When Ni substituting for Si at the (114)[1-10] symmetric tilt grain boundary in C11b WSi2 (one solute atom per 0.82 nm²) is calculated with RPBE (remark: not checked against measurements), the segregation energy from a substitutional site in bulk WSi2 (negative if bound) (most stable site) is -1.67 eV.